formula, symmetry, system, functional, remark, result
indium gallium aluminum antimonide InGaAlSb3, Imm2, -, DFT-PBEsol, -, calculated energy gap 0.19 eV
hafnium titanium vanadium nitride HfTiVN3, P3m1, biaxially strained by +1.6% in the (10-10) plane, DFT-PBE, -, mean density of states in a window of roughly ±0.2 eV centred on E_F 0.520 states/eV per atom; total energy per atom referenced to zero strain 8.009 meV atom⁻¹; mean in-plane stress σ_∥ (positive = tensile) 7.920 GPa
ordered Hg0.5Zn0.5Se0.5Te0.5, P3m1, -, Stillinger-Weber (force field), -, lowest zone-center optical phonon frequency (negative if imaginary) 56.52 cm-1
ordered Hf0.5Zr0.5S2, -, "isolated sheet, +3.6% uniaxial strain along the shortest lattice vector", DFT (LDA), -, conduction band minimum below the vacuum level 5.47 eV
scandium niobium silicide ScNbSi, Fmmm, shear strain of +2.25% between the [001] and [010] directions, DFT (r2SCAN), -, average nearest-neighbor distance 2.680 Å; shortest bond length from Nb to its first coordination sphere 2.694 Å; maximum first-shell bond length around niobium 3.559 Å
intermetallic Pt3In2, P6_3/mmc, "ε_[0001] = -1.5%, uniaxial", PET-OMAD-S (machine-learned potential), -, cell volume per atom 18.3 Å³ per atom
sodium strontium vanadium oxide Na2SrV4O12, P4/nbm, -, hybrid DFT (HSE06), -, calculated energy gap 4.48 eV
ordered Hf0.5Zr0.5SnTe4, -, "isolated sheet, -1.5% in-plane biaxial strain", PET-OMat-S (machine-learned potential), -, total energy per atom referenced to zero strain 3.166 meV atom⁻¹; average in-plane stress (tensile positive) -0.711 N/m
Ni3Ag3Sn2, Amm2, -3% biaxial strain in the (001) plane, AM05, -, mean density of states in a window of roughly ±0.2 eV centred on E_F 0.585 states/eV per atom
CaLi2, Imma, -, DFT (LDA), -, mean density of states in a window of roughly ±0.2 eV centred on E_F 0.698 states/eV per atom
In2Al2N3P, Pmm2, +1.5% biaxial strain in the (001) plane, DFT-PBEsol, -, mean density of states in a window of roughly ±0.2 eV centred on E_F 0.076 states/eV per atom; total energy per atom referenced to zero strain 2.748 meV atom⁻¹; mean in-plane stress σ_∥ (positive = tensile) 2.029 GPa
Ga2Al2N2AsP, P2, biaxially strained by +1.5% in the (001) plane, DFT-PBE, -, cell volume per atom 16.3 Å³ per atom
lutetium nickel germanide LuNi2Ge2, I4/mmm, -, DFT-PBE, -, ΔE_f -0.62 eV atom⁻¹
In4P3As, Cm, -, GFN1-xTB (tight binding), without LO-TO splitting, top zone-centre optical mode 341 cm-1
tantalum tungsten carbide Ta3W2C5, C2/m, -, PET-OMat-S (machine-learned potential), without LO-TO splitting, top zone-centre optical mode 672 cm-1
CaCuOS, Pmmm, under an applied pressure of 3 GPa, DFT-PBE, -, cell volume per atom 16.1 Å³ per atom